Calculated properties

We ran r²SCAN+rVV10 on the (321) surface of Nd3Au3Bi4 [I-43d] (remark: may be polar) and found that its surface energy is 1.09 J/m2.
When Ba<sub>3</sub>O<sub>9</sub>Sb<sub>2</sub>Sr [P-1, #2] (spin polarization neglected) is calculated with DFT (r2SCAN), the formation energy is -2.48 eV/atom.
When CaW<sub>53</sub> [Pm-3m, #221] (spin polarization neglected) is calculated with DFT (r2SCAN), the calculated band gap is 0.00 eV.
When BrRe<sub>3</sub>Se<sub>4</sub> [P2<sub>1</sub>/c, #14] is calculated with hybrid DFT (HSE06), the calculated least direct gap is 2.22 eV.
We ran DFT (r2SCAN) on Er<sub>2</sub>O<sub>4</sub>Sr [Pnma, #62] (remark: 4f moments left out) and found that its net magnetic moment is 0.00 μB/atom.
When the V-phase AlSc<sub>2</sub>Si<sub>2</sub> (211) surface is calculated with DFT (r2SCAN), the work function is 4.13 eV.
When X1-La<sub>2</sub>O<sub>5</sub>Si is calculated with DFT (r2SCAN), the calculated least direct gap is 5.15 eV.
We ran r²SCAN+rVV10 on Ge<sub>2</sub>Te<sub>3</sub> [C2/m, #12] and found that its shear modulus is 6 GPa and its Young's modulus is 15 GPa.
When Ho<sub>4</sub>O<sub>12</sub>Zr<sub>3</sub> [P-1, #2] is calculated with hybrid DFT (HSE06) (remark: 4f levels left out), the calculated least direct gap is 6.01 eV.
When the Ca<sub>3</sub>Ge<sub>4</sub>Ir<sub>4</sub> (411) surface [I-43m, #217] is calculated with DFT-PBEsol, the surface energy is 1.42 J/m2.
When the Ge<sub>3</sub>NiSr<sub>2</sub> (20-21) surface [P6/mmm, #191] is calculated with RPBE (remark: on (20−21), next to Ge, Ni and Sr), the barrier to splitting gaseous N2 in RPBE is 2.20 eV, the barrier to splitting adsorbed N2 in RPBE is 3.03 eV, the transition-state energy for splitting N2 in RPBE is 2.205 eV and the energy of N2's fragments side by side in RPBE is 1.94 eV.
When AsInTeZn [Cc, #9] is calculated with HSE06+D3, the calculated least direct gap is 1.37 eV, the calculated band gap with spin-orbit coupling is 1.18 eV, the density is 5.79 g/cm³ and the energy above competing phases is 35 meV/atom.